Computed values

At the r2SCAN level, Be on Al's site next to interstitial H in wurtzite AlN (P63mc) (charge 0) shows a Bader charge of N (mean over 3 atoms 1.9 Å from the defect's centre, the lower in value of 2 sorts there) of -2.40 e, a Bader charge of N (one atom 1.9 Å from the defect's centre, the higher in value of 2 sorts there) of -2.01 e, a Bader charge of Al (mean over 3 atoms 3.0 Å from the defect's centre) of 2.40 e, a Bader charge of Al (mean over 3 atoms 3.1 Å from the defect's centre) of 2.40 e, a Bader charge of Al (mean over 3 atoms 3.3 Å from the defect's centre) of 2.40 e and a Bader charge of N (one atom 3.3 Å from the defect's centre) of -2.41 e. According to r2SCAN on r2SCAN+rVV10 geometries, an N atom (in a molecule with no bond to the surface; bonded to 2 C and Si; accepting an H bond from O) of intact adsorbed SiH3(NMe2) on silanol-terminated SiO2 (α-cristobalite, (101) face) with 4.9 single ≡Si–OH sites per nm² (coverage 0.61 per nm²) has a Bader charge of N (ground state) of -1.53 e, a Bader charge of N (with the core hole, counting its charge) of -1.33 e and an adsorbate's gain of Bader electrons with the core hole (which overstates the charge transfer) of 0.10.